Simulation summary

| Compound | System | Method | Remark | Electronic adsorption energy ΔE_ads, exothermic negative [eV] |
|---|---|---|---|---|
| AlMe2(OiPr) adsorbed on bare GaN(10-10) | coverage 1.01 per nm², intact | r2SCAN+rVV10 | not checked against measurements; counts from the monomer, though the vapour can be largely dimers; at best metastable, as a reacted form is lower in r2SCAN+rVV10 | -3.53 |
| adsorbed MeCpPtMe3 on an adsorbate-free Ru(0001) surface | coverage 0.99 per nm², intact | vdW-DF2 | the same calculation in r2SCAN+rVV10 missed its lab check; partly dissociated, with a bond stretched by over 18%; at best metastable, as a reacted form is lower in r2SCAN+rVV10 | -0.90 |